Calculated properties

| Compound | Space group | System | Theory | Remark | Result |
|---|---|---|---|---|---|
| ZrTeS4 | No. 31 | point defect Br(S) (site 1 of 4), 1/16 substitution | HSE06+D3(BJ) | - | theoretical largest energy gap near the Fermi level 1.058 eV; theoretical HOMO-LUMO gap 0.000 eV |
| MnN | I4/mmm | P substituting for N, 1 in 16 | rMS-RPBEl | doubtful: it includes the strain energy of another functional's geometry | substitution energy 2.12 eV |
| MgCdTe2 | No. 160 | point defect Ag(Mg) (site 1 of 2), 1/8 substitution | r²SCAN | doubtful | net spin magnetisation per cell 0.481 μ_B; maximum site-projected spin moment 0.075 μ_B |
| Sb4Te3 | No. 166 | point defect Se(Te) (site 1 of 3), x_Se = 16.7% | DFT-LDA | - | theoretical HOMO-LUMO gap 0.000 eV |
| PtV2Se6 | No. 12 | neutral native vanadium interstitial, 27-atom supercell, referenced to the pure elements | r²SCAN | doubtful: it includes the strain energy of another functional's geometry | E_f -1.53 eV |
| InGa3P3As | No. 8 | point defect P(Ga)× (site 1 of 4), supercell size: 32 atoms | PBEsol0 | - | theoretical HOMO-LUMO gap 1.364 eV |
| Ni2CuIn2 | - | (11-20) film, around 8 Å in thickness, indices relative to the ordered structure's axes, outermost In exchanged for Al | HSE | - | electron work function 4.39 eV |
| PtAu3In2 | No. 12 | - | PET-OMAD-S (machine-learned potential) | doubtful: it relaxed to a cell whose proportions differ from the given one's by over 8% | mean atomic volume 18.6 A^3/atom |
| In4As3Sb | No. 121 | - | WC | - | theoretical HOMO-LUMO gap 0.000 eV |
| Ti2FeRh2CuAl2 | No. 115 | point defect Ti(Rh)× (site 1 of 2), supercell size: 32 atoms | GGA-PBEsol | - | DOS within ~0.4 eV of EF 0.593 states/eV per atom; spin polarization ratio near the Fermi energy -1.28 %; net spin magnetisation per cell 2.463 μ_B; maximum site-projected spin moment 0.993 μ_B |
| TiZnGa | No. 194 | point defect Cd(Zn), x_Cd = 16.7% | GGA-PBEsol | doubtful: the average over energy may be far from the value at the Fermi level itself, and can even change the other way | DOS within ~0.4 eV of EF 0.495 states/eV per atom |
| TlFeS2 | C2/m | neutral S vacancy (site 1 of 2), 32-atom cell | r2SCAN+rVV10 | - | spin polarization ratio near the Fermi energy 69.21 %; net spin magnetisation per cell 26 μ_B; maximum site-projected spin moment 3.211 μ_B |
| Cr4Ga | I4/m | (100) surface, 9.5 Å film | GGA-PBEsol | doubtful | total magnetic moment per atom 0.05 μB/atom |
| Ga3AlSb4 | No. 6 | point defect Cd(Al), 1/4 substitution | r2SCAN+rVV10 | - | theoretical largest energy gap near the Fermi level 0.361 eV; theoretical HOMO-LUMO gap 0.000 eV |
| Au4InGa2 | No. 166 | (10-11)-oriented surface, 7.3 Å thick film | HSE | - | electron work function 4.55 eV |
| Ru6RhAl7 | P4/mmm | Mn substituting for Ru (site 3 of 3), 8.33% Mn | GGA-PBEsol | - | DOS within ~0.4 eV of EF 0.657 states/eV per atom; spin polarization ratio near the Fermi energy -9.54 %; net spin magnetisation per cell 3.028 μ_B; maximum site-projected spin moment 2.750 μ_B |
| In3Ga3Al2P8 | No. 16 | - | r2SCAN-L | - | theoretical largest energy gap near the Fermi level 1.557 eV; theoretical HOMO-LUMO gap 1.557 eV |
| MgScZrIr | F-43m | (110) surface, 18.8 Å film | SCAN+rVV10 | doubtful: the cells may differ in a second way, such as a distortion that only some of them made, so their differences needn't come from the stated change | electron work function 3.14 eV |
| Hf4Co7Ge6 | No. 229 | - | HSE | - | DOS within ~0.4 eV of EF 0.414 states/eV per atom |
| NbW4Mo | No. 35 | (100)-oriented surface, 9.5 Å thick film | GGA-PBEsol | - | DOS within ~0.2 eV of EF 0.815 states/eV per atom |
| 2H-TaS2 | - | - | r2SCAN+rVV10 | - | DOS within ~0.4 eV of EF 0.611 states/eV per atom |
| NiB | No. 141 | (110)-oriented surface, 4.1 Å thick film | TM | - | DOS within ~0.2 eV of EF 0.366 states/eV per atom |
| Sc3Ni8In | P3m1 | - | GGA-PBEsol | - | incompressibility 161 GPa |
| SnAsSe3 | No. 186 | sheet, 1-layer slab | r2SCAN+D3(BJ) | - | formation energy per atom -0.17 eV per atom |
| KRhSe2 | No. 164 | (11-20)-oriented surface, 9.6 Å thick film | GGA-PBEsol | - | surface energy σ 0.73 J m-2 |
| Cu2InAlS4 | I-42m | (100) surface, 10.8 Å film | PET-MAD-S 1.6 (machine-learned potential) | - | surface energy σ 0.97 J m-2 |
| Y3Pd2Al | No. 123 | (110)-oriented surface, 7.3 Å thick film | AM05 | - | electron work function 2.87 eV |
| Ga7N2P2As3 | No. 1 | point defect S(N) (site 2 of 2), 1/4 substitution | r2SCAN+D3(BJ)-ATM | doubtful | substitution energy -1.01 eV |
| Hf5Fe4Pd | P4/mmm | (101) surface, 9.1 Å film | r2SCAN+rVV10 | - | electron work function 4.02 eV |
| MgPb3S2Se2 | No. 166 | (10-10)-oriented surface, 5.9 Å thick film | GGA-PBEsol | - | surface energy σ 0.50 J m-2 |
| RaGaAs | No. 156 | (11-20)-oriented surface, 6.5 Å thick film | GGA-PBEsol | - | surface energy σ 0.46 J m-2 |
| Ba3Nb2TiO9 | No. 164 | point defect Ti(Nb)×, 30-atom supercell, referenced to the pure elements | GGA-PBEsol | - | E_f -1.35 eV |